DFT results

Task: estimate the Stillinger-Weber (force field) result for Zn2STe (space group R3m).
Answer: lowest Γ-point phonon frequency excluding acoustic modes (imaginary reported as negative) 84.84 cm^-1